{"formula": "ruthenium aluminide", "sg": "No. 221", "case": "randomly distributed N interstitials, 6.1 per 100 lattice sites", "xc": "GGA-PBEsol", "typical dNN(N–N) [Å]": 3.85, "typical shortest N–Al distance for each N atom [Å]": 1.84, "typical shortest N–Ru distance for each N atom [Å]": 2.08, "typical dNN(Al–Al) [Å]": 2.92, "typical shortest Al–Ru distance for each Al atom [Å]": 2.55, "typical dNN(Ru–Ru) [Å]": 2.94}
{"formula": "NiSi", "sg": "Pnma", "case": "randomly placed interstitial N atoms, 6.2 per 100 lattice sites", "xc": "GGA-PBEsol", "remark": "a cell changed shape, which a film might not allow", "typical dNN(N–N) [Å]": 3.88, "typical shortest N–Ni distance for each N atom [Å]": 1.92, "typical shortest N–Si distance for each N atom [Å]": 1.73, "typical dNN(Ni–Ni) [Å]": 2.58, "typical shortest Ni–Si distance for each Ni atom [Å]": 2.27, "typical dNN(Si–Si) [Å]": 2.66}
{"formula": "tantalum nitride", "sg": "No. 225", "case": "randomly distributed N vacancies, 5.8 per 100 lattice sites, or 12% of the N sites", "xc": "GGA-PBEsol", "remark": "the perfect host distorts too", "typical dNN(N–N) [Å]": 2.91, "typical shortest N–Ta distance for each N atom [Å]": 2.16, "typical dNN(Ta–Ta) [Å]": 2.86}
{"formula": "amorphous-phase Ta₅₄C₃₆N₁₀", "case": "melt-quenched", "xc": "GGA-PBEsol", "remark": "some light atoms bonded to each other; one sample is partly crystalline; a learned potential made the glass", "typical distance from N to the nearest atom of the same element [Å]": 2.94, "typical N→C NN distance [Å]": 2.78, "typical N→Ta NN distance [Å]": 2.07, "typical distance from C to the nearest atom of the same element [Å]": 2.83, "typical C→Ta NN distance [Å]": 2.11, "typical distance from Ta to the nearest atom of the same element [Å]": 2.85}
{"formula": "ruthenium", "sg": "No. 194", "case": "randomly distributed N interstitials, 12.0 per 100 lattice sites", "xc": "GGA-PBEsol", "typical dNN(N–N) [Å]": 2.73, "typical shortest N–Ru distance for each N atom [Å]": 1.97, "typical dNN(Ru–Ru) [Å]": 2.58}